According to rVV10, monoclinic ordered Hf0.5Ti0.5Te2 [P2/m, monoclinic] (at 6 GPa) has a lowest q = 0 optical phonon frequency ν_opt (minus sign if imaginary) of 80.97 cm-1.

At the DFT-PBEsol level, cubic ZnO2 [Pa-3, cubic] (-3% biaxial strain in the (001) plane) shows a lowest q = 0 optical phonon frequency ν_opt (minus sign if imaginary) of 112.3 cm-1, a one-third of the trace of the high-frequency dielectric tensor of 4.225 and a directionally averaged long-wavelength refractive index of 2.055.

At the MACE-MPA-0 (machine-learned potential) level, cubic BiRb2IO6 [Fm-3m, cubic] shows a lowest q = 0 optical phonon frequency ν_opt (minus sign if imaginary) of 99.81 cm-1.

According to DFT (LDA), rhombohedral AlGaPSb [R3m, rhombohedral] has a lowest q = 0 optical phonon frequency ν_opt (minus sign if imaginary) of 71.84 cm-1.

At the DFT-r2SCAN level, monoclinic HfBaAs2O8 [C2/m, monoclinic] shows a lowest q = 0 optical phonon frequency ν_opt (minus sign if imaginary) of 26.98 cm-1, a one-third of the trace of the high-frequency dielectric tensor of 3.041 and a directionally averaged long-wavelength refractive index of 1.744.

According to DFT-PBEsol, tetragonal PbMg2SiSb4 [I-4, tetragonal] (-1.6% biaxial strain in the (001) plane) has a lowest q = 0 optical phonon frequency ν_opt (minus sign if imaginary) of 29.86 cm-1.

According to HSE03, orthorhombic CuAuZr2 [Cmmm, orthorhombic] has a lowest q = 0 optical phonon frequency ν_opt (minus sign if imaginary) of 71.76 cm-1.

At the DFT-PBEsol level, trigonal Ti6O [P-31m, trigonal] (+1% uniaxial strain along [11-20]) shows a lowest q = 0 optical phonon frequency ν_opt (minus sign if imaginary) of 144.1 cm-1.

According to Stillinger-Weber (force field), rhombohedral Zn4HgSTe4 [R3m, rhombohedral] (+1% uniaxial strain along [1-100], other dimensions held) has a lowest q = 0 optical phonon frequency ν_opt (minus sign if imaginary) of 30.39 cm-1.

At the DFT-r2SCAN level, orthorhombic SnMn2S4 [Cmmm, orthorhombic] (+2.25% shear strain between [010] and [100]) shows a lowest q = 0 optical phonon frequency ν_opt (minus sign if imaginary) of 74.54 cm-1.

At the DFT-r2SCAN level, rhombohedral Bi2Ga2CaO7 [R32, rhombohedral] shows a lowest q = 0 optical phonon frequency ν_opt (minus sign if imaginary) of -51.65 cm-1, a one-third of the trace of the high-frequency dielectric tensor of 3.749, a directionally averaged long-wavelength refractive index of 1.936 and an optical birefringence (extraordinary minus ordinary) of -0.171.

According to DFT-HSE06, rhombohedral In2LaCsBr6 [R3, rhombohedral] has a lowest q = 0 optical phonon frequency ν_opt (minus sign if imaginary) of 29.24 cm-1.

At the r2SCAN+rVV10 level, GeTiS2Se2 [P3m1] shows a lowest q = 0 optical phonon frequency ν_opt (minus sign if imaginary) of 16.32 cm-1.

According to DFT-PBEsol, Cr6ZnSi [P4/mmm] (remark: doubtful) has a lowest q = 0 optical phonon frequency ν_opt (minus sign if imaginary) of 127.0 cm-1.

According to PET-OMAD-S (machine-learned potential), orthorhombic SnMg4Te5 [Immm, orthorhombic] has a lowest q = 0 optical phonon frequency ν_opt (minus sign if imaginary) of 48.83 cm-1.

At the DFT (LDA) level, La2AsTe [P4/mmm] shows a lowest q = 0 optical phonon frequency ν_opt (minus sign if imaginary) of 64.14 cm-1.